First-principles data

At the HSE06 at r2SCAN's lattice level, C on the O site (C_O) in polar orthorhombic hafnium(IV) oxide (Pca21) (defect charge +3, O site with CN = 4, C1 point symmetry) shows an average distance between the defect C atom and 2 neighboring O atoms of 1.386 Å.